DFT results

Q: What does r²SCAN give for Br on N's site in wurtzite GaN (P63mc) (charge +2)?
A: The off-centre shift of bromine relative to the lattice site is 0.07 Å.